{"compound": "Zn3Ga3Al", "space_group": "R-3", "method": "r2SCAN", "shortest Zn–Ga bond length [angstrom]": 2.69, "shortest Zn–Al bond length [angstrom]": 2.78}
{"compound": "C3H9Cl4SSb", "space_group": "C2/c", "method": "r2SCAN+rVV10", "shortest C–H bond length [angstrom]": 1.09, "shortest C–S bond length [angstrom]": 1.78, "shortest Sb–Cl bond length [angstrom]": 2.41, "shortest H–Cl bond length [angstrom]": 2.86}
{"compound": "Rb3Cd2MnBr9", "space_group": "P-3m1", "method": "r2SCAN+U+rVV10", "shortest Mn–Br bond length [angstrom]": 2.66, "shortest Cd–Br bond length [angstrom]": 2.73, "shortest Rb–Br bond length [angstrom]": 3.82}
{"compound": "ZnGa2TeSe3", "space_group": "P1", "method": "r2SCAN+rVV10", "shortest Ga–Se bond length [angstrom]": 2.42, "shortest Zn–Se bond length [angstrom]": 2.46, "shortest Ga–Te bond length [angstrom]": 2.60}
{"compound": "Ca2Pd17", "space_group": "R-3m", "method": "r2SCAN", "Pd–Pd nearest-neighbor distance [angstrom]": 2.61, "shortest Ca–Pd bond length [angstrom]": 3.17}
{"compound": "GdSbS", "space_group": "P4/nmm", "method": "r2SCAN", "shortest Gd–S bond length [angstrom]": 2.78, "Sb–Sb nearest-neighbor distance [angstrom]": 2.89}
{"compound": "NbMn2Pd8", "space_group": "C2/m", "method": "r2SCAN", "shortest Mn–Pd bond length [angstrom]": 2.68, "shortest Nb–Pd bond length [angstrom]": 2.73, "Pd–Pd nearest-neighbor distance [angstrom]": 2.75}
{"compound": "CoTe2I", "space_group": "P-1", "method": "r2SCAN+rVV10", "shortest Co–Te bond length [angstrom]": 2.50, "shortest Co–I bond length [angstrom]": 2.59}